DFT results

We ran r2SCAN on Ti3NbAl2 intermetallic (#164) and found that its resistivity times mean free path along worst axis is 16.7 ×10⁻¹⁶ Ω m² and its spin polarisation of current is -1 %.
When La2Co5Ni5 intermetallic (#47) is calculated with r2SCAN, the volume is 14.4 Å³/atom.
We ran r2SCAN on MgCu4Al3 intermetallic (#123) and found that its reflectance (450 nm) is 74 %, its reflectance (550 nm) is 72 %, its reflectance (633 nm) is 69 % and its reflectance (650 nm) is 69 %.
When Sr3Ga3SbSi2O14 (#150) is calculated with r2SCAN, the electrons per atom (filled shells, Sb 5p) is 1.0, the band centre from the valence band top (filled shells, Sb 5p) is -3.88 eV, the electrons per atom (filled shells, Si 3p) is 0.9, the band centre from the valence band top (filled shells, Si 3p) is -3.42 eV, the electrons per atom (filled shells, O 2p) is 5.1 and the band centre from the valence band top (filled shells, O 2p) is -1.87 eV.
When BaLaMg17 intermetallic (#160) is calculated with r2SCAN (remark: metallic, and in good metals electrons carry most of the heat), the bulk over shear modulus is 1.36, the longitudinal sound speed is 5.52 km/s, the transverse sound speed is 3.36 km/s, the mean sound speed is 3.71 km/s, the Debye temperature is 375 K and the minimum lattice thermal conductivity is 0.78 W/(m K).
We ran r2SCAN shifted to the HSE06 gap on the zinc molybdenum nitride ZnMoN2 (#186) and found that its computed onset above band gap is 1.50 eV, its onset of direct absorption at 10 per μm is 2.50 eV, its direct absorption at 589 nm is 2.2 per μm and its efficiency of an ideal solar cell 0.5 μm thick by direct absorption is 2.9 %.
We ran r2SCAN+rVV10 on the scandium protactinium telluride ScPaTe4 (#12) and found that its volume is 34.3 Å³/atom.
When Ti2TaZn intermetallic (#123) is calculated with r2SCAN, the states at Fermi level with spin-orbit coupling is 0.70 per eV per atom and the cohesive energy with spin-orbit coupling is 4.67 eV/atom.
We ran r2SCAN+rVV10 on the sodium zinc hafnium selenide Na2ZnHf2Se6 (#12) and found that its mean electron mass is 0.69 m_e.
When Zr6Ti12O (R-3m) is calculated with r2SCAN, the field gradient Vzz (Zr) is 5.08 ×10²¹ V/m², the field gradient's asymmetry (Zr) is 0.18, the quadrupole coupling size (Zr) is 21.6 MHz, the highest NQR line (Zr) is 6.44 MHz, the field gradient Vzz (O) is -0.06 ×10²¹ V/m² and the field gradient's asymmetry (O) is 0.00.
We ran r2SCAN on Hf2NbNi intermetallic (#123) and found that its electrons per atom (filled shells, Hf 5d) is 3.1, its band centre from the Fermi level (filled shells, Hf 5d) is -2.24 eV, its electrons per atom (filled shells, Nb 4d) is 4.3, its band centre from the Fermi level (filled shells, Nb 4d) is -1.82 eV, its electrons per atom (filled shells, Ni 3d) is 8.8 and its band centre from the Fermi level (filled shells, Ni 3d) is -2.37 eV.
We ran HSE06 on La2MnN4 (Pnma) and found that its sizes of the largest moments within atomic spheres (Mn) is 0.87 μB.